crystal, space group, case, functional, remark, core-level Zr 3d binding-energy shift (relative to the perfect crystal) [eV]
monoclinic ZrO2, P21/c, "Sb on Zr's site, charge +1, atom: Zr with 7 O at 2.04 to 2.26 Å, 3.9 Å from the defect", HSE06 ΔSCF on r2SCAN geometries, "such values missed their lab check, which had only other elements", 0.35